At the PBE+D3(BJ) level, BaI₂ (barium diiodide) in P-3m1 shows a wavenumber of the lowest-lying optical phonon at the Brillouin zone centre (negative if imaginary) of 69.43 1/cm, an ε∞ (isotropic average) of 3.504, a polarization-averaged long-wavelength refractive index of 1.872 and a Δn (ne − no) of -0.085.
At the LDA level, SnSSe in P6₃mc shows a mean density of states in a window of roughly ±0.2 eV centred on EF of 0.402 states/eV per atom.
According to r2SCAN, Ti₂CSn MAX phase in P6₃/mmc has a cell volume per atom of 14.9 Å3/atom.
At the HSE06 level, Ca₂TiVO₆ in P4/mmm (under 4.5 GPa pressure) (remark: doubtful) shows a magnetization M of 0.10 Bohr magnetons per atom.
According to r²SCAN+rVV10, BaHgO₂ in R-3m has a bulk modulus B0 of 55 GPa.
According to PBE, InGa₃As₂Sb₂ in Pm ((001) in-plane biaxial strain of -2%) has a longest Ga–X distance (X = first-shell neighbor) of 2.713 Å and a strain perpendicular to the (001) plane of 1.070 %.
According to r2SCAN, Hf₂Si₃C₅ in R3m (remark: doubtful: it includes the strain energy of another functional's geometry) has an enthalpy of formation of -0.18 eV atom⁻¹.
According to PBEsol, PdAuAgIn in R-3m has a mean density of states in a window of roughly ±0.2 eV centred on EF of 0.310 states/eV per atom.
According to PBE+D3(BJ), Hg4Ga4SSe7 in P3m1 (on the lattice of In4Ga4SSe7) has a mean density of states in a window of roughly ±0.4 eV centred on EF of 0.463 states/eV per atom.
According to r2SCAN, Re6Pb2MnO18 in R-3m has a largest local magnetic moment (spin contribution) of 4.690 Bohr magnetons.
According to LDA, CsCl-type YIr (remark: without LO-TO splitting) has a top zone-centre optical mode of 150 1/cm.
According to PBE, Ba₅P₄ in Pnma (+0.8% [001] uniaxial strain) has a hole effective mass (harmonic mean over directions) of 0.627 m0.